First-principles data

| Compound | Case | Functional | Remark | N 1s binding energy (referenced to the vacuum level of the adsorbate-free surface, calibrated to one measured line) [eV] |
|---|---|---|---|---|
| amorphous SiO2 with a surface Si-CH3 density of 4.1 nm⁻² | N atom (in NH; bonded to H, and to C and Si of the surface) of reacted atomic N (turned into CH3N (with CH3 from the slab, on Si)), adsorbed at an areal density of 0.69/nm² | HSE06 ΔSCF on r²SCAN+rVV10 geometries | its lab check passed, but had no case like this; one small patch, and a learned potential made the glass; other products may be lower | 404.20 |